## HfO2 [Pca21], interstitial Pd
r²SCAN results
volume change on inserting one Pd atom: 16.1 Å3
ΔM_tot of the cell on adding one Pd atom: 0.00 μ_B

## Ti3SiN [Cmcm], interstitial Pd
r²SCAN results
volume change on inserting one Pd atom: 23.7 Å3
ΔM_tot of the cell on adding one Pd atom: 0.00 μ_B